DFT results

spinel MgTi$_{2}$O$_{4}$, (110) biaxial strain, ε = +2% | GFN1-xTB (tight binding) | lowest optical-branch frequency at the BZ center (negative for an imaginary mode) 40.12 cm⁻¹